Computed values

We ran B3LYP on Ta4AlC3 MAX phase and found that its c33 is 434 GPa, its c44 is 125 GPa and its c66 is 162 GPa.